Calculations on the F-F pair (F(O)–F(O)) in ordered Hf0.5Zr0.5O2 (Pc) (polar orthorhombic phase, Hf and Zr in alternate (001) planes, charge +1, spin 1/2, on the O site with 1 Hf and 2 Zr at a mean 2.11 Å and the O site with 2 Hf and 1 Zr at a mean 2.11 Å, about C1 symmetry, nucleus: Zr with 7 O at 2.03 to 2.30 Å, 3.47 Å from the atom with the most spin) with HSE06 (remark: this charge is never the stable one) yield a Voronoi spin population of the atom of 0.008 electrons, a Ns↑ − Ns↓ in the atom's PAW sphere of 0.002 electrons and an integrated d spin density inside the atomic PAW sphere of 0.006 electrons.
Calculations on an O atom (bonded to 2 In and 2 Zn; 3.28 Å from the defect) at interstitial H (charge -1; as H on metal; nearest metals In at 1.8 Å, Ga at 1.9 Å, Ga at 2.7 Å, Ga at 3.2 Å and In at 3.2 Å) in amorphous phase of In-Ga-Zn-O with 2:1:1 cation stoichiometry with HSE06 on r²SCAN geometries (remark: such values missed their lab check; a learned potential made the glass; the structure isn't a minimum in HSE06; usually not the lowest form at this charge; includes a lasting rearrangement of the glass; the sign means little, as η is near 1) yield a NQCC C_Q for ¹⁷O of 2.06 MHz.
Calculations on the product complex for the gas-phase ligand-exchange reaction WBr5 + AlH(CH3)2 → WHBr4 + Al(CH3)2Br (2S+1 = 2) with ωB97X-D3(BJ) yield a W–Br distance (bond broken in the reaction) of 2.62 Å, a Mayer bond order for the tungsten–bromine bond that undergoes cleavage in the reaction of 0.63, an Al–H distance (bond broken in the reaction) of 3.25 Å, a Mayer bond order for the aluminum–hydrogen bond that undergoes cleavage in the reaction of 0.00, a W–H separation for the bond created by the reaction of 1.69 Å and a W-H Mayer bond order (bond formed by the reaction) of 0.91.
With r²SCAN+rVV10, we obtain for the band of the bend of OH bonded to two Al (the 3rd highest in wavenumber of 4 such; one mode per cell) at the reacting site after the step O-SiMe3* + AlMe3 → O-AlMe2* + SiMe4 (earlier: SiMe3(NMe2) binds at O-H and loses NMe2 as HNMe2) on hydroxylated α-Al2O3(0001), with 15.3 bridging OH per nm² (1.4 nm² cell) (remark: such values missed their lab check in r2SCAN+rVV10; the product may have lower forms; less sure, as it couples to atoms that were held) a harmonic normal-mode frequency of 813 cm^-1 and a harmonic frequency with H replaced by D of 640 cm^-1.
With transition-state theory with Eckart tunneling on ωB97M-V//ωB97X-D3(BJ), we obtain for the gas-phase oxidative addition Rh(acac) + HF → RhH(acac)F (acac: acetylacetonate) (remark: this method missed its lab check on rates; a ground state's spin is unsure; needs a change of spin, so may be far slower; another path, which needs no crossing of spins, may set the rate; may be far slower at low pressure) a high-pressure-limit log₁₀(reaction efficiency per collision) on the singlet PES at 100 °C of -5.2, a high-pressure-limit log₁₀(reaction efficiency per collision) on the singlet PES at 200 °C of -5.1, a high-pressure-limit log₁₀(reaction efficiency per collision) on the singlet PES at 300 °C of -5.0 and a high-pressure-limit log₁₀(reaction efficiency per collision) on the singlet PES at 400 °C of -4.9.
With PBEsol, we obtain for Mg at the (11-21)[1-100] symmetric tilt grain boundary in hcp Ru (1.19 solute atoms per nm²) (remark: the same calculation in r2SCAN missed its lab check) an E_seg at the most stable site (reference: most stable site in bulk Ru, negative = bound) of -0.63 eV.
With r²SCAN, we obtain for Zr on Sc's site next to Zr on Sc's site in cubic Sc2O3 (Ia-3) (charge 0, on the Sc site with 6 O at 2.08 to 2.16 Å) (remark: such values missed their lab check) an O 1s binding energy shift relative to defect-free bulk in the initial-state approximation (single atom 3.1 Å from the defect centre) of 0.17 eV, an O 1s binding energy shift relative to defect-free bulk in the initial-state approximation (single atom 3.5 Å from the defect centre) of -0.02 eV, an O 1s binding energy shift relative to defect-free bulk in the initial-state approximation (single atom 3.8 Å from the defect centre) of 0.17 eV, an O 1s binding energy shift relative to defect-free bulk in the initial-state approximation (single atom 4.0 Å from the defect centre) of -0.03 eV and an O 1s binding energy shift relative to defect-free bulk in the initial-state approximation (single atom 5.1 Å from the defect centre) of -0.22 eV.
Calculations on an O atom (bonded to 1 Ga and 3 Zn; 2.91 Å from the defect) at interstitial H (charge -1; as a hydroxyl; nearest metals Zn at 2.2 Å, Zn at 2.4 Å, Zn at 2.5 Å, Zn at 2.6 Å and Zn at 2.7 Å) in a-Ga-Zn-O (cation ratio Ga:Zn = 1:2) with LAK on r²SCAN geometries (remark: such values missed their lab check; a learned potential made the glass; metals trap two of the electrons, and in HSE06 such forms are almost never as stable as charge +1; includes a lasting rearrangement of the glass) yield a NQCC C_Q for ¹⁷O of -2.49 MHz.
Calculations on 2H-MoTe2 (P63/mmc) with Zr on 4.17% of the Mo sites (5.4×10²⁰ cm⁻³) (bulk layered crystal, periodic array of neutral dopants, at the undoped r2SCAN+rVV10 lattice, site symmetry mm2, no spin-orbit coupling) with LAK on r²SCAN+rVV10 geometries (remark: not checked against measurements; another form is close in energy, and other methods may prefer it) yield a K conduction valley energy referenced to the CBM in the undoped host of 0.172 eV, a change on doping in the energy of the conduction valley at K relative to the band edge of 0.016 eV and an energy of the K valence-band valley below the valence-band maximum in the undoped host of 0.025 eV.
With r²SCAN on r²SCAN+rVV10 geometries, we obtain for a surface O atom (bonded to 2 Mg, and to Ti of the adsorbate; 0.7 Å above the adsorbate-free surface's top heavy atom) beside the adsorbed product of the step TiCl4 → TiCl3* + Cl* on pristine MgO (100) facet (coverage = 0.71/nm2) (remark: the product may have lower forms) a ground-state Bader charge of O of -1.38 e and a Bader charge of O with the core hole (hole charge included) of -0.86 e.
Calculations on a N substitutional on S in 2H-WS2 (P6_3/mmc) (2H polytype, at the measured lattice, charge -1, C3v symmetry, local vibrational mode: the 2nd highest of 3, 2-fold degenerate) with r²SCAN yield a proportion of the vibrational mode's kinetic energy localised on the nitrogen of the defect of 0.96.
Calculations on one S atom on free-standing monolayer h-BN with a vacancy cluster of one N and its three nearest neighbours (in its deepest potential well) with rev-vdW-DF2 on r²SCAN+rVV10 geometries (remark: bonds of the sheet break open) yield a total magnetic moment μ_tot (spin contribution) of 4 Bohr magnetons.
With LAK on r²SCAN geometries, we obtain for Zn2SnO4 (P4122) with Al at 1.5×10²¹ cm⁻³ on 6.25% of Zn sites (dopants: neutral and periodic, site neighbors: 6 O, lattice: undoped r2SCAN, site symmetry: 2, SOC: off) (remark: not checked against measurements) an impurity scattering potential for electrons (rms matrix element times cell volume) at q = 0.81 Å⁻¹ and 1.69 eV from the conduction band edge of 10 eV Å³.
With PBEsol + non-self-consistent spin-orbit coupling on rescaled r²SCAN geometries, we obtain for a free-standing 0.71 nm thick (10-10) film of Ta2N (P-3m1) (8 atomic layers, both faces Ta-terminated and cut 0.89 Å above the next Ta layer, 300 K, current along [1-210]) (remark: not checked against measurements; functionals differ widely on its moments) a ballistic Landauer conductance per unit width at μ − EF = -0.2 eV of 7.74 G₀/nm, a ballistic Landauer conductance per unit width at μ − EF = -0.1 eV of 8.38 G₀/nm, a ballistic Landauer conductance per unit width at μ − EF = +0.1 eV of 6.13 G₀/nm and a ballistic Landauer conductance per unit width at μ − EF = +0.2 eV of 6.67 G₀/nm.
With HISS, we obtain for a near-interface Si vacancy in Al2O3/Si(001) (0.4 Å into the Si from interface 2, the lower (001) face of Si against Al2O3, at a site bonded to 2 O + 2 Si) (remark: one site in one model; includes a wider rearrangement of the stack; not converged with the cell's size; the same calculation in HSE06 missed its lab check) a trap energy ET − EV for the 0/-1 transition, referenced to the Si valence band of 0.67 eV and a trap energy ET − EV for the -1/-2 transition, referenced to the Si valence band of 1.22 eV.
With r²SCAN, we obtain for an O atom (bonded to 2 In and 2 Zn; 2.54 Å from the defect) at two interstitial H from a split H2 (charge 0; as one H on metal and a hydroxyl; the metals nearest to either H are Zn at 1.7 Å, Zn at 1.8 Å, Zn at 2.2 Å, In at 2.6 Å and In at 2.8 Å) in amorphous phase of In-Ga-Zn-O with 2:1:3 cation stoichiometry (remark: not checked against measurements; a learned potential made the glass; with the core hole its sign may differ) an O 1s XPS binding energy shift (initial-state approximation) referenced to the mean of all O sites in the defect-free film of 0.30 eV and a ΔEB(O 1s, initial state) with respect to the same site in the defect-free cell of 0.04 eV.
With r²SCAN+rVV10, we obtain for C at the coincidence interface of Cu(111) with two sheets of 2H-MoS2 (one impurity atom per 1.04 nm², near-coincidence match of 19:12 surface cells, in-plane rotation 6.6°, misfit accommodated by straining MoS2 -0.2% and -0.2%) (remark: not checked against measurements; an idealized interface, with no sites tried inside the MoS2; includes a transfer of charge that parted faces wouldn't have) a free-surface segregation energy (interstitial, bulk Cu reference, solute on the MoS2 fracture face, negative = binding) of 2.79 eV.
Calculations on a C atom (in C4H11N2Zr; bonded to 3 H and N; one of 3 alike) of the adsorbed product of the step O-Zr(NMe2)3* → O-Zr(NMe2)(NMeCH2)* + HNMe2 (earlier: Zr(NMe2)4 binds at O-H and loses NMe2 as HNMe2) on ZrO2(-111) (monoclinic, hydroxylated, bridging OH at 4.5 nm⁻²) (coverage = 0.75/nm2) with PBEsol ΔSCF on r²SCAN+rVV10 geometries (remark: its lab check passed, but had no case like this; the product may have lower forms) yield a BE(C 1s) relative to E_vac of the surface prior to adsorption (single-line experimental calibration) of 290.05 eV.
With r²SCAN, we obtain for an O atom (bonded to 2 In and 1 Zn; 3.21 Å from the defect) at an O vacancy with one H 3.1 Å away (charge -1; as H on metal; the missing O was bonded to 1 In, 1 Ga and 2 Zn; the metals nearest to the vacant site are In at 1.7 Å, In at 2.1 Å, Zn at 2.2 Å, Ga at 2.7 Å and Zn at 3.2 Å) in amorphous In-Ga-Zn oxide (In:Ga:Zn = 1:1:2) (remark: such values missed their lab check; a learned potential made the glass; metals trap two of the electrons, and in HSE06 such forms are almost never as stable as charge +1; includes a lasting rearrangement of the glass; the sign means little, as η is near 1) a NQCC C_Q for ¹⁷O of 2.12 MHz and an asymmetry parameter η of the electric field gradient tensor of 0.94.
With r²SCAN with a full core hole, we obtain for an O atom (of a hydroxyl; neighbours Ga at 1.88 Å (which has 4 O), Ga at 1.93 Å (5 O); H at 0.973 Å; 0.97 Å from the defect) at interstitial H (charge +1; as a hydroxyl; nearest metals Ga at 2.5 Å, Ga at 2.6 Å, Ga at 2.7 Å, Zn at 2.9 Å and Ga at 2.9 Å) in a-Ga-Zn-O (cation ratio Ga:Zn = 2:1) (remark: such values missed their lab check; a learned potential made the glass; includes a lasting rearrangement of the glass) an oxygen K-edge absorption threshold shift ΔE relative to the same atom in the absence of the defect of 1.33 eV and a centre-of-gravity shift of the O K-edge absorption spectrum with respect to the same atom in the defect-free cell of 0.75 eV.
With PBEsol, we obtain for the band of the Hf-O stretch of OH bonded to two Hf (one mode per cell) at the reacting site after the step O-MoF5* + H2O → O-MoF4(OH)* + HF (earlier: MoF6 binds at O-H and loses F as HF) on hydroxyl-terminated monoclinic HfO2(-111) with 2.3 terminal and 2.3 bridged OH per nm² (simulation cell of 1.3 nm²) (remark: other bonds also changed, which the equation doesn't show; the product may have lower forms) an average bond length for the stretching mode of 2.100 Å.
Calculations on the reaction Ir(hfac)(CO)2* + O* → Ir(hfac)(CO)* + CO2* on Ir(100) (hfac: hexafluoroacetylacetonate) with RPBE//rev-vdW-DF2 (remark: this method puts whole depositions too far uphill; a bond is so stretched that an adsorbate may be little more than its pieces) yield a ΔE_rxn (species adsorbed separately) of 0.34 eV.
Calculations on the N-H pair (N(i)–H(i)) in GaN (spin state with total moment 1 μB for defect charge +1 and 0 μB for defect charge 0) with DD-r²SCAN (remark: from an extrapolated curve; such barriers missed their lab check, and real ones can be far lower) yield a classical hole-capture energy barrier from the crossing of the configuration-coordinate curves, initial charge 0 of 0.27 eV.
With HSE06 on r²SCAN geometries, we obtain for an O atom (bonded to 3 Ga and 1 Zn at 1.92 to 2.25 Å) in a-Ga-Zn-O (cation ratio Ga:Zn = 5:1) (melt-quench model no. 4, without defects) (remark: such values missed their lab check; a learned potential made the glass) a NQCC C_Q for ¹⁷O of -2.72 MHz.